Simulation summary

Ba3 Cu2 O9 Ru1 [P-3m1, #164], neutral missing Cu atom, 30-atom cell, from the pure elements by WC (remark: doubtful: it includes the strain energy of another functional's geometry) -> E_form 3.0 eV
ScPtSn [P63mc] by DFT-PBEsol -> bulk modulus K 110 GPa
Al2 La3 Mg1(110) surface [P4/mmm, #123], 10.6 Å film by mBEEF -> WF 2.9 eV
epsilon-FeSi [P2_13, #198], Si-site Ir, 12.5% Ir by DFT-r2SCAN (remark: doubtful: the moment doesn't fit the electron count, so bands are partly filled on this k-mesh) -> theoretical electronic gap between occupied and empty levels 0.000 eV
ordered In1.5Ga0.5NAs(010) surface [Cm, #8], 7.7 Å film by EV93 -> electron affinity 3.8 eV
AgInHfS4 [Imma], Pb substituting for In, 1 in 4 by r2SCAN+SOC -> ΔE_sub 1.5 eV
CrZrCN [R3m], neutral Zr vacancy, 28-atom cell by r2SCAN+rVV10 (remark: not the ground state) -> electronic DOS in a window of about ±0.4 eV centered on the Fermi energy 0.324 states/eV per atom, spin polarisation of the electronic states near the Fermi level 70.26 %, M_tot per cell 16.41 μB, maximum spin magnetic moment on a single atom 2.512 μB
Br3 Pb1 Tl1(100) surface [Cmcm, #63], 8.7 Å film by DFT-HSE06 -> electron affinity 2.9 eV
Ti2Ag5 [I4/mmm], (110) surface, 8.2 Å film by r2SCAN+rVV10 (remark: doubtful: it includes the strain energy of another functional's geometry) -> surface formation energy 1.7 J/m²
ordered Mg0.25Zn0.75Se0.75Te0.25(11-20) surface [P3m1, #156], 10.3 Å film by DFT-r2SCAN -> surface formation energy 0.3 J/m²
Mo5 Nb6 W1(001) surface [Immm, #71], 13.6 Å film by DFT (LDA) -> electronic DOS in a window of about ±0.2 eV centered on the Fermi energy 0.871 states/eV per atom
Ga3 Ge2 Mg3 Pt1(10-10) surface [P-62m, #189], 5.8 Å film by DFT-r2SCAN -> WF 4.2 eV